{"formula": "Bi5Al3Cl12", "sg": "R-3c", "xc": "r²SCAN+rVV10 and r²SCAN", "band center of the strongest IR absorption [cm⁻¹]": 497, "intensity of the strongest IR band [km/mol]": 1120, "combined IR intensity of all vibrational modes [km/mol]": 4700, "highest LO frequency of the IR-active modes [cm⁻¹]": 520}